Calculated properties

When Fe2Pd9Zn (No. 123) is calculated with r²SCAN, the calculated energy gap is 0.00 eV.
When Zn11InGa (No. 12) is calculated with r²SCAN, the average Bader volume per Zn atom is 15.5 Å3, the average Bader volume per In atom is 23.1 Å3 and the average Bader volume per Ga atom is 17.9 Å3.